Computed values

When orthorhombic PdRb$_2$P$_2$ [Cmcm] is calculated with HSE06, the volume is 29 Å3/atom.
We ran r2SCAN on monoclinic ordered Mg$_{0.4}$Zn$_{0.6}$Se$_{0.2}$S$_{0.8}$ [Cm] and found that its volume is 21 Å3/atom.